According to PBEsol, CuPb2P3 in Imm2 (remark: without LO-TO splitting) has a top zone-centre optical mode of 322 cm^-1.
At the r2SCAN level, SrPtCuZn in R3m (+0.8% axial strain in the [1-100] direction) shows a mean transverse strain ε_trans of -0.238 %.
According to PBEsol, BaAg2Sn in R-3m has a volume per atom of 27.5 Å^3/atom.
At the r2SCAN+D3(BJ)-ATM level, LaLuV2O8 in I-4m2 (remark: doubtful) shows a m_h* (harmonic average over directions) of 1.622 mₑ.
At the r2SCAN level, EuLaZn3In in P3m1 shows a D(E) averaged from about 0.2 eV below to about 0.2 eV above E_F of 1.056 states/eV per atom, a degree of spin polarisation around E_F of 32.40 %, an isotropic shear modulus μ (Hill approximation) of 25.43 GPa, a Young's modulus E in the Hill approximation of 64.20 GPa, a single-crystal elastic constant C11 of 99.98 GPa and a single-crystal elastic constant C12 of 27.06 GPa.
At the PBEsol level, Cu2AlBSe4 in I-4 (+1.5% axial strain in the [001] direction) (remark: without LO-TO splitting) shows a top zone-centre optical mode of 545 cm^-1.
According to PBEsol, YSc5WO12 in P1 has a volume per atom of 11.5 Å^3/atom.
At the r2SCAN level, ScHf3Ti2 in P-62m shows a calculated density of 8.942 g/cm³, an average nearest-neighbor distance ⟨d_NN⟩ of 3.033 Å, a unit-cell parameter a of 5.448 Å, a unit-cell edge length c of 4.884 Å and an average distance from the Ti site to its 12 nearest neighbors of 3.084 Å.
According to PET-MAD-S 1.6 (machine-learned potential), ordered HgS0.75Se0.25 in I4/mmm (remark: without LO-TO splitting) has a top zone-centre optical mode of 243 cm^-1.
At the HSE06 level, ordered Hf0.25Zr0.25Ti0.5N in Cmmm shows a calculated energy band gap of 0.00 eV.
According to HSE06, Zr4GaSi in I422 has a D(E) averaged from about 0.2 eV below to about 0.2 eV above E_F of 0.585 states/eV per atom, an isotropic shear modulus μ (Hill approximation) of 82.86 GPa, a Young's modulus E in the Hill approximation of 202.6 GPa, a single-crystal elastic constant C11 of 205.9 GPa, a single-crystal elastic constant C12 of 65.55 GPa and a single-crystal elastic constant C13 of 79.20 GPa.
At the PET-OMat-S (machine-learned potential) level, V2Ru in P-3m1 (remark: without LO-TO splitting) shows a top zone-centre optical mode of 276 cm^-1.
According to LDA, LaRhAs in P6_3/mmc has a D(E) averaged from about 0.2 eV below to about 0.2 eV above E_F of 0.989 states/eV per atom.
At the PBEsol level, Sr8CoIrAu2 in I4/mmm shows a bulk modulus B of 29 GPa.
At the optB88-vdW level, ScPtCuIn in F-43m shows a volume per atom of 17.5 Å^3/atom.
At the PBEsol level, ordered HgGa0.5Al0.5 in C2/m (lattice parameters set to Zn2GaAl values) (remark: without LO-TO splitting) shows a top zone-centre optical mode of 299 cm^-1.